compound & case & method & remark & shortest bond from adsorbate Ir to surface B [Å] & shortest bond from adsorbate N to surface B [Å] & Ir-N bond length within the adsorbate [Å] & longest C-N bond length within the adsorbate [Å] & C-C bond length within the adsorbate [Å] & longest Ir-C bond length within the adsorbate [Å] \\
\hline
Ir(Me-amd)(CO)2 adsorbed on Ir(111) precovered with 23.0 B per nm² & 1.61 nm² cell, Me-amd: N,N'-dimethylacetamidinate & rev-vdW-DF2 & the layer has a lower arrangement that the search missed; the search may have missed a lower arrangement of the layer & 2.25 & 1.52 & 2.11 & 1.47 & 1.50 & 1.88 \\